In6As5Sb (space group Pmm2, #25) was studied in optB88-vdW (remark: doubtful: it includes the strain energy of another functional's geometry), where its formation energy from the elements equals -0.2 eV/atom.
Nb3V3Ir2 (space group R32, #155) was studied in r²SCAN, where its formation energy from the elements equals -0.5 eV/atom.
SrClI (space group P4/nmm) was studied in HSE06 (remark: doubtful: it includes the strain energy of another functional's geometry), where its formation energy from the elements equals -2.3 eV/atom.
Within HSE06, NiAl2 (space group Fm-3m, #225) is found to have a formation energy from the elements of -0.5 eV/atom.
Ru3Sn2Si (space group Cmmm, #65) was studied in SevenNet-l3i5 (machine-learned potential) (remark: doubtful: it relaxed to a cell whose proportions differ from the given one's by over 8%), where its formation energy from the elements equals -0.2 eV/atom.
MoAgCu2 (space group Pmm2, #25) was studied in PBEsol, where its formation energy from the elements equals 0.4 eV/atom.
Within LDA, In3Ga3N4Sb2 (space group P3m1, #156) (remark: doubtful: it includes the strain energy of another functional's geometry) is found to have a formation energy from the elements of -0.1 eV/atom.
CsYSTe (space group R3m, #160) was studied in rSCAN (remark: doubtful: it includes the strain energy of another functional's geometry), where its formation energy from the elements equals -1.9 eV/atom.
C2CuN2S2 (space group P21/c) was studied in HSE06+D3(BJ), where its formation energy from the elements equals 0.3 eV/atom.
Within HSE06, LaLuS2 (space group R3m, #160) (remark: doubtful: it includes the strain energy of another functional's geometry) is found to have a formation energy from the elements of -2.2 eV/atom.
Within r²SCAN, MgMnCr4Se8 (space group F-43m, #216) is found to have a formation energy from the elements of -1.0 eV/atom.
Within r²SCAN, Ag2Pb2S3 (space group C2/m, #12) is found to have a formation energy from the elements of -0.4 eV/atom.
Within r²SCAN, Mg7Se3Te4 (space group R3m, #160) is found to have a formation energy from the elements of -1.2 eV/atom.
LaAg4In2 (space group I4/mmm, #139) was studied in PET-MAD-S 1.6 (machine-learned potential), where its formation energy from the elements equals -0.3 eV/atom.
SrTaPt (space group P4/nmm, #129) was studied in LAK, where its formation energy from the elements equals -0.5 eV/atom.
Within PBEsol, Co3Ge2 (space group R-3m, #166) is found to have a formation energy from the elements of -0.2 eV/atom.
TiAg2 (space group Cmcm, #63) was studied in HSE06 (remark: not the ground state; doubtful: it includes the strain energy of another functional's geometry), where its formation energy from the elements equals 0.1 eV/atom.
Within rMS-RPBEl, CdPb2Se3 (space group P-3m1, #164) (remark: doubtful: it includes the strain energy of another functional's geometry) is found to have a formation energy from the elements of -0.4 eV/atom.
Within SevenNet-0+D3(BJ) (machine-learned potential), W4Se3S3Te2 (space group P1, #1) is found to have a formation energy from the elements of -0.6 eV/atom.
Within r²SCAN, NaHI2 (space group I4/mcm, #140) is found to have a formation energy from the elements of -0.8 eV/atom.
Within PBEsol, Ta2Nb2CN3 (space group Pmm2, #25) is found to have a formation energy from the elements of -1.1 eV/atom.
CaCuAs (space group P6_3/mmc, #194) was studied in r2SCAN+D3(BJ) (remark: doubtful: it includes the strain energy of another functional's geometry), where its formation energy from the elements equals -1.0 eV/atom.
Within SG4, In4As3Sb (space group P3m1, #156) is found to have a formation energy from the elements of -0.1 eV/atom.
Pb6Se3S2 (space group C2/m, #12) was studied in MS-B86bl, where its formation energy from the elements equals -0.3 eV/atom.
Within r2SCAN+rVV10, Zn3Mg2STe4 (space group R3m) (remark: doubtful: it includes the strain energy of another functional's geometry) is found to have a formation energy from the elements of -0.7 eV/atom.
Within r²SCAN, La2PTe (space group R-3m, #166) is found to have a formation energy from the elements of -1.9 eV/atom.
MgCdO2 (space group R-3m) was studied in HSE06 (remark: doubtful: it includes the strain energy of another functional's geometry), where its formation energy from the elements equals -1.9 eV/atom.
Sc3NiAu2 (space group P4/mmm, #123) was studied in HSE06 (remark: doubtful: it includes the strain energy of another functional's geometry), where its formation energy from the elements equals -0.7 eV/atom.
Within PBEsol, La2LuAlS6 (space group R3, #146) is found to have a formation energy from the elements of -1.9 eV/atom.
MgHg4SSeTe3 (space group Cm, #8) was studied in r2SCAN+D3(BJ)-ATM, where its formation energy from the elements equals -0.4 eV/atom.
Within HSE06, hafnium disilicide (space group P6_222, #180) is found to have a formation energy from the elements of -0.5 eV/atom.
Within r²SCAN, trititanium tetranitride (space group C2/m, #12) is found to have a formation energy from the elements of -1.7 eV/atom.